Computed values

r2SCAN+rVV10 run on unsupported 6-cation-layer (100) slab cleaved from ferroelectric o-ZrO2 (Pca21), aluminum substituted for zirconium in the second cation layer, 2 Al and 1 oxygen vacancy per 51 Å² (1×2) cell, bare surfaces, polar axis along c (remark: this method missed its lab check; the doped film is only metastable; includes the doped film's leaving its phase with the dopants in the middle) finished: solute segregation energy E_segr from the film's mid-thickness (negative for favourable segregation) = 0.052 eV per Al